Simulation summary

PBEsol predicts that Cu6ZnSn in #187 has a formation enthalpy of -0.02 eV per atom.
VASP (PBEsol with hybrid band edges) gives CuI grown at 260 °C with anion share 0.74, incorporating 20% CuBr and 10^16.5 lithium atoms per cm³ a decimal logarithm of the hole number density per cubic centimetre of 18.56 and a log₁₀ of the charge carried by compensating defects in e per cm³ of 17.65.
r²SCAN gives Tb5Al4C6H2 in #160 (remark: 4f levels left out) a calculated bandgap energy of 0.00 eV.
r²SCAN predicts that SrCa2Si2O7 in #139 has a crystallographic density D_x of 4.52 g/cm³, a signed distance to the hull of all other phases (positive above) of 210 meV per atom and a cohesion energy of 6.01 eV per atom.
HSE06 with spin-orbit coupling gives RbSb4O6I in #191 an offset of the smallest direct gap above the band gap from the HSE06 hybrid functional with spin-orbit interaction of 0.32 eV.
r²SCAN gives EuThF6 in #187 a V/N of 13.7 Å3/atom.
vdW-DF3-opt2 gives ThNF in R-3m a formation enthalpy of -3.01 eV per atom.
r2SCAN+D4 predicts that the (001) surface of ThPBr in #59 has a surface energy γ of 0.10 J m⁻².
r²SCAN gives V2Au6AlC in #10 a formation enthalpy of -0.26 eV per atom.
HSE06 predicts that NdSBr in #14 (remark: 4f levels left out) has a calculated smallest valence-to-conduction band separation at the same k-point of 3.55 eV.
r²SCAN gives ScNi2Zn in #225 a crystallographic density D_x of 7.08 g/cm³, a cohesion energy of 4.10 eV per atom and a total DOS at the Fermi energy of 0.69 per eV per atom.
r2SCAN+rVV10 predicts that GdSBr in #59 has a magnetic moment per atom of 0.00 μB per atom.